Simulation summary

According to transition-state theory on optB88-vdW//r2SCAN+rVV10, tetrakis(dimethylamido)hafnium adsorbed on a full inhibitor layer of trimethoxy(phenyl)silane (bound by SiPh(OMe)3 + H* → SiC8H11O2* + CH4O; 2.1 per nm²), less one molecule per cell, on a-SiO2 (4.1 OH/nm²) (1.45 nm² slab cell, gas phase at 10 Pa) (remark: not checked against measurements; one patch of a glass that a learned potential made; the reference layer relaxed to a lower form; the slab has a lower form; with estimated vibrations) has a log10 of the equilibrium fractional coverage by the intact molecule, ignoring reactions (250 °C) of -3.0. According to B2GP-PLYP-D3(BJ)//ωB97X-D3(BJ), gaseous Mo(EtCp)(CO)2 (name: dicarbonyl(ethylcyclopentadienyl)molybdenum) has a vertical ionization energy of 7.09 eV. According to CCSD(T)//ωB97X-D3(BJ), the gas-phase DEA reaction SF4Cl + e⁻ → SF4⁻ + Cl (remark: not checked against measurements) has a thermochemical threshold energy at 0 K of -1.35 eV. According to r2SCAN+rVV10, the etch step (*N)HfF3 + HCl(g) → *NH + HfClF3(g) (HCl breaking the last Hf-N back bond; once the site has reacted with 2 HF; Hf in place of the reacting Si atom; the site also has a dative bond to *NH2) on β-phase Si3N4(0001) with mixed surface termination, 6.0 NH2 plus 6.0 NH per nm² (lateral cell area of 1.50 nm²) has a length of the new N-H bond in the product of 1.01 Å. According to RPBE + transition-state theory with r2SCAN vibrations, substitutional Ca on the Al sublattice paired with a single Al vacancy in Al2Ca (Fd-3m, cubic) (remark: the same calculation in r2SCAN missed its lab check on diffusion in compounds) has a log10 of the defect's own diffusion coefficient in cm²/s at 300 °C of -11.6. According to r2SCAN+rVV10, a free-standing (-101) film of 8 cation layers cut from monoclinic (P21/c) HfO2 (1×2 cell, bare) (remark: not checked against measurements) has a surface energy (mean of both faces) of 1.9 J/m², an energy relative to the bulk monoclinic (P21/c) phase of 500.8 meV per cation and a magnitude of the difference between its faces' vacuum levels of 0.00 eV. According to PBEsol on rescaled r2SCAN cells, the amorphous phase of Ni50Zr50 (NM calculation) (remark: not checked against measurements; a learned potential made the glass) has a density of 7.70 g/cm³. According to r²SCAN, an H atom (neighbours Ga at 1.61 Å (which has 3 O), In at 1.87 Å (4 O); nearest O at 2.70 and 2.80 Å) at an O vacancy holding two H (charge +2; as one H on metal and a hydroxyl; the missing O was bonded to 1 In and 2 Ga; nearest metals In at 1.8 Å, Ga at 1.8 Å, Ga at 2.7 Å, Ga at 2.9 Å and Ga at 3.5 Å) in amorphous In-Ga oxide (In:Ga = 3:1) (remark: such values missed their lab check, which had only other elements; a learned potential made the glass) has a quadrupole coupling C_Q of ²H of 0.099 MHz and a field-gradient asymmetry η of 0.14. According to RPBE at r2SCAN's lattice, a Ge-on-Si substitution neighboring the H interstitial in 4H-SiC (P63mc, hexagonal) (polytype 4H, total charge Q = +1, local symmetry Cs) has a bond length H-C (at the defect) of 1.122 Å. According to rev-vdW-DF2//r2SCAN+rVV10, the reaction 1/2 H2(g) → H(surface) on Ir(111) + 23.6 H/nm² (adsorbed on the bare surface) (lateral cell area of 0.76 nm²) (remark: r2SCAN+rVV10 missed its lab check) has a mean reaction energy (from zero up to this coverage) of -0.29 eV and a mean reaction energy (from 15.7 per nm² up to this coverage) of -0.21 eV. According to HSE06 ΔSCF on r2SCAN+rVV10 geometries, an Al atom (in C2H6Al; bonded to 2 C, and to Si of the surface) of reacted AlHMe2 (inserted into a surface Si-Si bond) on H/Si(100)-(2×1) (1 ML, one H per dimer atom) (θ = 0.85 nm⁻²) (remark: not checked against measurements; other products may be lower) has a core-level Al 2p3/2 binding-energy shift (relative to Al bonded to H and 2 C in gaseous AlHMe2) of -2.20 eV. According to scalar-relativistic MP2, the Ag–In pair (neutral atoms, isolated) (lowest-energy state found, zero impact parameter, as a function of c.m. collision energy) (remark: not checked against measurements) has a distance of closest approach (at 1 eV) of 2.005 Å, a distance of closest approach (at 3 eV) of 1.902 Å, a distance of closest approach (at 10 eV) of 1.715 Å, a distance of closest approach (at 30 eV) of 1.496 Å, a distance of closest approach (at 100 eV) of 1.227 Å and a distance of closest approach (at 300 eV) of 0.968 Å. According to PBE0-D3(BJ)//ωB97X-D3(BJ), the gas-phase dissociative ionization e⁻ + InCl2(NMe2) → InCl2⁺ + NMe2 + 2 e⁻ (remark: not checked against measurements) has a thermochemical threshold energy at 0 K of 10.34 eV. According to r²SCAN, an In atom (neighbours O at 2.09, 2.16, 2.19 and 2.27 Å; H at 1.79 Å; nearest metal Ga at 2.99 Å; 1.79 Å from the defect) at an O vacancy holding two H (charge 0; as two H on metals; the missing O was bonded to 2 In, 1 Ga and 1 Zn; nearest metals In at 2.0 Å, Ga at 2.3 Å, In at 2.5 Å, Zn at 2.5 Å and Zn at 3.4 Å) in amorphous InGaZnO4 with a low mass density of 4.75 g cm⁻³ (remark: such values missed their lab check, which had only other elements; a learned potential made the glass) has a quadrupole coupling C_Q of ¹¹⁵In of 189 MHz and a field-gradient asymmetry η of 0.73. At the HSE06 (relaxed in HSE06) level, an interstitial N2 molecule in amorphous In2O3 (at a site beside a void where it rests at charge 0 as an N2 molecule, with N bonded to no metal, and N bonded to no metal, Fermi level at the conduction band minimum, against N2 gas) (remark: a learned potential made the glass; not checked against measurements; without dispersion; one site in one model) shows a formation energy (charge 0) of 1.68 eV. At the r2SCAN+rVV10//rev-vdW-DF2 level, *CH3CH(CH3)NCHCNC(CH2)CH2 → *CH3CH(CH2)NCHCNC(CH2)CH2 + *H over Ni(111) (remark: not checked against measurements; its magnetic state may differ from rev-vdW-DF2's) shows a reaction energy (each species adsorbed separately) of 0.02 eV.